Computed values

tetragonal MgIr₃Sn₆ (I4/mmm)
functional: r²SCAN
average volume per atom: 20.7 Å³ per atom

monoclinic Zr₂Nb₃Si₄ (P2₁/c)
functional: GGA-PBEsol
mass per unit volume: 6.47 g/cc
total density of states (TDOS) at E_F: 0.35 per eV per atom

monoclinic Ta₃Co₂B₅ (C2/m)
functional: GGA-PBE
formation energy per atom: -0.66 eV atom⁻¹

rhombohedral Fe₃Mo(SO₄)₆ (R3)
functional: r²SCAN
net spin moment: 0.35 μB/atom